Q: What does HSEsol give for AgAl31Sn16Te16 [P2]?
A: The net moment is 0.00 μB/atom.